Computed values

With PET-OMAD-S (machine-learned potential), we obtain for cubic CsRbNbI6 [F-43m, No. 216] (remark: doubtful: the cell and its end members may not have kept one structure) an energy of mixing from Cs2NbI6 and Rb2NbI6 in the Fm-3m structure of 0.305 meV/atom.